DFT results

Q: What does PBEsol on HSE06 geometries give for the Fe_{Al} defect in alpha-Al2O3 (charge 0, spin 5/2, about C3 symmetry, nucleus: Al with 6 O at 1.85 to 1.97 Å, 3.56 Å from the atom with the most spin, mean of 3 alike)?
A: The ²⁷Al quadrupolar coupling constant is 2.09 MHz and the Voronoi atomic spin population ρ is 0.004 electrons.

Q: What does scalar-relativistic ωB97M-V give for an isolated pair of neutral Te and Pb atoms (lowest electronic state found, relative to the separate atoms) (remark: not checked against measurements; lacks spin-orbit coupling, which matters here)?
A: The E_int at R = 1.2 Å is 154.6 eV, the E_int at R = 1.3 Å is 100.9 eV, the E_int at R = 1.4 Å is 66.22 eV, the E_int at R = 1.5 Å is 43.42 eV, the E_int at R = 1.6 Å is 28.09 eV and the E_int at R = 1.8 Å is 10.43 eV.

Task: estimate the HISS result for W on Hf's site in monoclinic HfO2 [P21/c] (net spin 2 μB at charge -2 and 1 μB at charge -3, in a metastable form at charge -3) (remark: one charge is never the lowest (negative U); the same atoms are lower as another defect).
Answer: ΔQ in the one-dimensional configuration coordinate diagram (-2/-3) 4.02 amu^½ Å and max. atomic displacement, -2/-3 0.25 Å

Task: estimate the HSE06 hybrid DFT result for the F_{O} defect in rutile O2Ti (charge 0, spin 1/2, about Cs symmetry, nucleus: O with 3 Ti at 1.88 to 2.02 Å, 2.02 Å from the atom with the most spin) (remark: the sign means little, as η is near 1).
Answer: ¹⁷O nuclear quadrupole coupling e²Qq/h 1.33 MHz and quadrupolar asymmetry parameter η_Q 0.91

Q: What does DD-r2SCAN give for Hf on C's site in C [Fd-3m] (net spin 0 μB at charge 0 and 1 μB at charge -1) (remark: such values missed their lab check)?
A: The vertical defect-to-conduction-band transition energy, initial charge -1 is 0.46 eV and the E_em^vert (h⁺ capture, initial q = -1) is 5.12 eV.

Task: estimate the RPBE//r2SCAN+rVV10 result for the reaction HBr(g) → Br(surface) + 1/2 H2(g) on Ru(0001) + 1.3 Br/nm² (adsorbed on the bare surface) (lateral cell area of 0.76 nm²) (remark: r2SCAN+rVV10 missed its lab check).
Answer: average reaction energy from zero to this coverage -1.46 eV

Task: estimate the GGA-PBEsol result for wurtzite GaN doped with 25% Dy on the cation sites (fully relaxed, single Ga36Dy12N48 SQS) (remark: the same calculation in r2SCAN+rVV10 missed its lab check).
Answer: high-frequency relative permittivity ε_∞ perpendicular to c 6.49 and ε_zz^∞ (z ∥ c) 6.60

Q: What does RPBE//rev-vdW-DF2 give for the reaction RuH2* + H* → RuH* + H2* on Ru/Si-terminated CsCl-type RuSi(110) (remark: this method puts whole depositions too far uphill)?
A: The reaction energy for separately adsorbed reactants and products is 0.43 eV.